Simulation summary

| Formula | Symmetry | Method | Lowest zone-center optical phonon frequency (negative if imaginary) [1/cm] |
|---|---|---|---|
| ScPtNiSn | F-43m, no. 216 | PET-OMat-S (machine-learned potential) | 35.51 |